First-principles data

Compound, Symmetry, System, Method, Remark, Result
beta-Ga2O3, "C2/m, #12", "Rh incorporated on the Ga sublattice (RhGa), charge +1, spin 1/2, on the Ga site with 6 O at a mean 2.00 Å, about Cs symmetry, nucleus: Rh with 6 O at 1.93 to 2.03 Å, part of the defect and with the most spin", HSE06 hybrid DFT, -, net spin on the atom (in its Voronoi cell) 0.703 electrons; net s spin on the atom (in its PAW sphere) 0.003 electrons; net p spin on the atom (in its PAW sphere) 0.002 electrons; net d spin on the atom (in its PAW sphere) 0.690 electrons
ligand-exchange pathway from AlH(CH3)2 + SiH(CH3)3 to AlH2(CH3) + Si(CH3)4 in the gas phase, -, -, ωB97X-D3(BJ), -, "activation entropy at 298 K and 1 bar (from separated reactants, singlet path) -181.4 J/(mol K); zero-point contribution to the activation enthalpy (from separated reactants, singlet path) 10.9 kJ/mol"
monoclinic HfO2, P21/c, "W on Hf's site next to interstitial H, net spin 0 μB at charge +3 and 1 μB at charge +2", HSE06 hybrid DFT, the pair isn't bound at some charges; the host also self-traps holes; such energies were too low in their lab check, vertical emission energy if radiative (hole capture at charge +2) 1.72 eV; vertical photoionization energy (hole release from charge +3) 3.56 eV
bare InP (110) surface, -, "reaction PH2C(CH3)3(g) → PHC(CH3)3* + H* (dissociative adsorption; PHC(CH3)3 goes to the In atom and H to the P atom) at two top atoms that face each other across a trough (bare In and bare P), 1.47 nm² surface cell", r2SCAN+rVV10, not checked against measurements, adsorption energy before reaction (negative if bound) -1.17 eV; reaction energy (from the separated reactants to the product) -0.61 eV
monoclinic ZrO2, -, "Cl–Sr complex (ClO–SrZr), charge +3, on the O site with 3 Zr at 2.05 to 2.16 Å, atom: O with 1 Cl at 1.71 Å, 2 Zr at 2.17 to 2.39 Å and 1 Sr at 2.36 Å, 1.7 Å from the defect", HSE06 ΔSCF on r2SCAN geometries, such values missed their lab check, core-level O 1s binding-energy shift (relative to the same site in the perfect crystal) 2.54 eV; core-level O 1s binding-energy shift (relative to the mean over O's sites in the perfect crystal) 2.29 eV
clean (0001) surface of cobalt, -, "N atom (bonded to H, C and N) of intact adsorbed benzotriazole, surface coverage 1.19 nm⁻²", PBEsol ΔSCF on r2SCAN+rVV10 geometries, not checked against measurements, "core-level N 1s binding-energy shift (relative to N bonded to H, C and N in gaseous benzotriazole, after adding the adsorbate-free surface's work function) -1.42 eV"
NiAl, Pm-3m, "randomly placed Nb atoms on Al sites, 2.8 per 100 lattice sites, or 6% of the Al sites, begun with parallel moments", DFT (PBEsol), -, rough share of the projected density of states at the Fermi level (on Ni) 84 %; rough share of the projected density of states at the Fermi level (on Al) 7 %; rough share of the projected density of states at the Fermi level (on Nb) 10 %
"calcium- and titanium-codoped wurtzite GaN, with 16.7% and 16.7% of cation sites occupied, respectively", -, "(0001) film, 0% epitaxial strain, one Ga32Ca8Ti8N48 SQS supercell", r2SCAN+rVV10, -, mean bond length of Ca 2.279 Å
TiC, Fm-3m, "Be migration by the vacancy mechanism, on C's site, paired with a vacancy of C, rich limits set by the pure elements or spontaneous vacancies, ignoring other compounds", PBEsol on r2SCAN geometries, the same calculation in r2SCAN missed its lab check; diffusion in real samples may be far faster, activation energy of diffusion with equilibrium vacancies (Ti-rich) 2.01 eV; activation energy of diffusion with equilibrium vacancies (C-rich) 2.68 eV
hydroxylated (101) face of α-cristobalite SiO2 with 4.9 OH nm⁻² present as single silanols, -, "band of the C-C stretch of CH2 bonded to C and Si (mixed with the C-C stretch of CH3 bonded to C; rock of CH3 bonded to C; one mode per cell) at the reacting site after the step O-H* + Si(nPr)Cl3 → O-Si(nPr)Cl2* + HCl, 1.6 nm² supercell", r2SCAN+rVV10, the product may have lower forms, mean length of the stretching bonds 1.536 Å; Cartesian force constant between the bond's two atoms (along the bond) 16.2 eV/Å²; share of the named motion in the band 38 %
4-atom Bi nanocluster on a single-layer 1T-SnS2 nanosheet, -, "lowest-energy structure found, unreacted with the surface", HSE06+D3(BJ)//r2SCAN+rVV10, the same calculation in r2SCAN+rVV10 missed its lab check, binding energy per atom against free atoms (positive if bound) 2.32 eV; energy to split into adsorbed clusters of 2 and 2 atoms 3.20 eV
extra rhodium atom in a low-density model of amorphous SiO2, -, "charge state q = -1, electron chemical potential at midgap, average over the cells' most stable sites", r2SCAN meta-GGA, not checked against measurements; the glass is a bond-switching model, solution energy (against bulk Rh) 5.29 eV; solution energy (against a free Rh atom) -0.11 eV
zinc-blende Ge0.5Si0.5, -, "Cu incorporated on the Ge sublattice (CuGe), ordered structure, -1 charge state", r2SCAN + T-matrix, "not checked against measurements; rough, as its electronic state depends on the k-points; the real, disordered material conducts heat much less well; sensitive to a small gap between the defect's levels", "lowest resonant phonon-scattering frequency (sharp or broad, from the scattering phase shifts) 1.8 THz"
uncoated wurtzite-phase ZnO (10-10), -, "ordered monolayer of the carboxylic acid C12H24O3 (R-COOH → RCOO* + H*, R = 11-hydroxyundecyl, H* on a surface anion), areal density 4.47 nm⁻², 3-molecule supercell", rev-vdW-DF2, not checked against measurements, "reaction energy per molecule (from the uncoated surface and the gas, negative if favourable) -2.90 eV; reaction energy per area (from the uncoated surface and the gas, negative if favourable) -13.0 eV/nm²"
the gas-phase protolysis TaBr5 + PH3 → Ta(PH2)Br4 + HBr, -, -, CCSD(T)//ωB97X-D3(BJ), the same calculation in ωB97M-V missed its lab check on transition metals' reaction enthalpies, reaction enthalpy at 298 K 75.5 kJ/mol
reaction Mo(CH2CHCH2)Cp(CO)2* + O* → Mo(CH2CCH2)Cp(CO)2* + OH* on Mo(321), -, -, harmonic transition-state theory on optB88-vdW//rev-vdW-DF2, "the same calculation in rev-vdW-DF2 missed its lab check on barriers; an adsorbate's ring lies on the surface, and has nearly left its metal; the barrier may be far too high, as the path may not begin at the reactant's lowest pose; only an estimate, as no saddle converged", "log10 of the forward rate constant in s⁻¹ (200 °C, per site at unit coverages) -3.6; log10 of the forward rate constant in s⁻¹ (300 °C, per site at unit coverages) -0.5; log10 of the forward rate constant in s⁻¹ (400 °C, per site at unit coverages) 1.7"
diamond-cubic Ge, "Fd-3m, #227", "H in an interstitial position (H_i), at the measured lattice, charge 0, spin 1/2, about D3d symmetry", r2SCAN on HSE06 geometries, this charge is never the stable one; probably depends on the cell's size, net spin on all the Ge atoms 0.94 electrons; net spin on all the H atoms 0.06 electrons
NiF2 (110), -, "reaction Ni(NMe2)* + F* → Ni vacancy + NiF(NMe2)(g) at a top Ni atom (originally bonded to 5 F), surface unit cell of 1.20 nm²", ωB97M-V//r2SCAN+rVV10, not checked against measurements, desorption energy of the etch product 4.59 eV
amorphous Hf2Si2O5N2, -, "reaction Si-N + HBr → Si-Br + H-N of one molecule with one Si-N bond, at one 1.75 Å bond picked for a low transition state and as typical, with the attacked Si bonded to 2 O and 2 N, and the leaving N to 3 Si at angles of 110° and 120° to the bond", r2SCAN on r2SCAN+rVV10 geometries, not checked against measurements; a learned potential made the glass; other bonds change too; the search is unsure in glasses with a metal, energy of the molecule beside the bond before it reacts (relative to the free gas and the empty glass) 1.81 eV
Ru-site Si in amorphous Ru50Zr50, -, site average, RPBE on r2SCAN geometries, the same calculation in r2SCAN missed its lab check; a learned potential made the glass; sites were chosen for an easy hop of the host's atom, activation energy of the vacancy hop relative to Ru's own (barrier difference less binding) 0.41 eV
amorphous ternary oxide containing indium and gallium in a mole ratio of 1 to 5, -, "O atom (of a hydroxyl; neighbours Ga at 1.95 Å (which has 4 O), Ga at 2.24 Å (5 O), In at 2.24 Å (6 O); H at 0.995 Å; 0.99 Å from the defect) at interstitial H (charge +1; as a hydroxyl; nearest metals Ga at 2.4 Å, Ga at 2.5 Å, Ga at 2.6 Å, In at 2.8 Å and Ga at 2.8 Å)", LAK ΔSCF on r2SCAN geometries, "a learned potential made the glass; without the cell's charged background, about 0.2 eV higher per unit of positive charge", core-level O 1s binding-energy shift (relative to its element's mean in the defect-free film) 1.40 eV
the gas-phase ligand exchange Sn(CH3)4 + Si(CH3)3(N(CH3)2) → Sn(N(CH3)2)(CH3)3 + Si(CH3)4, -, -, PW6B95-D3(BJ)//ωB97X-D3(BJ), not checked against measurements, "activation enthalpy at 298 K (from separated reactants, singlet path) 196.8 kJ/mol"
amorphous ternary oxide containing gallium and zinc in a mole ratio of 2 to 1, -, "O atom (bonded to 2 Ga and 2 Zn; 2.72 Å from the defect) at an O vacancy (charge 0; the missing O was bonded to 2 Ga and 1 Zn; nearest metals Ga at 1.5 Å, Ga at 1.5 Å, Zn at 2.3 Å, Ga at 2.9 Å and Ga at 3.3 Å)", HSE06 on r2SCAN geometries, such values missed their lab check; a learned potential made the glass, quadrupole coupling C_Q of ¹⁷O 3.78 MHz
"NH2/NH-terminated β-Si3N4(0001) (6.0 NH2 nm⁻², 6.0 NH nm⁻²)", -, "band of the rock of NH2 bonded to Si (mixed with the Si-N stretch of NH2 bonded to Si; one mode per cell) at the reacting site after the step N-MoCl4* + NH3 → N-MoCl3(NH2)* + HCl (earlier: MoCl5 binds at N-H and loses Cl as HCl; one surface proton had also moved), 1.5 nm² supercell", r2SCAN+rVV10, the product may have lower forms, share of the named motion in the band 47 %
a single C adatom on monolayer 1T-PtSe2, -, -, HSE06//r2SCAN+rVV10, "the same calculation in r2SCAN+rVV10 missed its lab check on barriers; the adatom is metastable, as it's lower once it enters or rearranges the surface; it may sink or react before it hops; assumes that the spin changes freely along the path", hopping diffusion barrier in the easiest direction 1.764 eV
cubic MgO, "Fm-3m, #225", "Sc–vacancy complex (ScMg–VO), charge +1, atom: Sc with 5 O at 2.10 Å, part of the defect", r2SCAN meta-GGA, -, Bader charge of Sc (ground state) 0.73 e
cubic NbC, "Fm-3m, #225", Ni incorporated on the Nb sublattice (NiNb), r2SCAN meta-GGA, -, Bader charge of Ni 0.52 e; magnetic moment of Ni 0 μB; relaxation volume -1.0 Å³; shortest Ni-C distance 1.97 Å
wurtzite AlN, "P63mc, #186", "Ga–Zr complex (GaAl–ZrAl), charge 0, spin 1/2, about Cs symmetry, nucleus: N with 2 Al at 1.86 Å, 1 Ga at 1.92 Å and 1 Zr at 2.20 Å, 2.2 Å from the atom with the most spin", r2SCAN on HSE06 geometries, -, quadrupole coupling eQVzz/h of ¹⁴N 1.03 MHz; net spin on the atom (in its Voronoi cell) 0.045 electrons
O_i near the a-HfO2/a-InGaZn4O7 interface, -, "amorphous HfO2 layer, 0.1 Å away from interface 2, bonded to 1 oxygen when the charge is +2, and to 2 hafnium and 1 indium when it is -2", HSE06 hybrid DFT, one site in one model; the defect moves or rebonds away from this site; its depth differs with its charge; this method missed its lab check, effective correlation energy U (charge 0) 0.87 eV
dissociative electron capture by gaseous AlH(NiPr2) to form the AlH⁻ anion and neutral NiPr2, -, -, CCSD(T)//ωB97X-D3(BJ), not checked against measurements, thermochemical threshold energy at 0 K 2.22 eV
the reaction Al(N(CH3)2)3* → Al(N(CH3)2)2* + N(CH3)2* on Al-terminated θ-CuAl2(001) precovered with 3.3 (Cp) per nm², -, 1.83 nm² cell, harmonic transition-state theory on r2SCAN+rVV10//rev-vdW-DF2, "the same calculation in rev-vdW-DF2 missed its lab check on clean surfaces' barriers; the surface itself rearranges; the layer rearranges into a higher form than its reference, and a lower one may exist; the search may have missed a lower arrangement of the layer; may be too fast, as any rise to the separated fragments isn't counted", "log10 of the forward rate constant in s⁻¹ (200 °C) -9.6; log10 of the forward rate constant in s⁻¹ (300 °C) -6.1; log10 of the forward rate constant in s⁻¹ (400 °C) -3.6; log10 of the reaction probability per collision from the gas (300 °C, if the layer doesn't block it) -15.1"
tetragonal (P42/nmc) Hf0.5Zr0.5O2 with Gd on 12.5% of the cation sites and F on 6.25% of the anion sites, -, "stress-free, one quasi-random Hf14Zr14Gd4O60F4 cell", r2SCAN+rVV10, -, density 8.256 g/cm³; effective polar phonon frequency 217 cm-1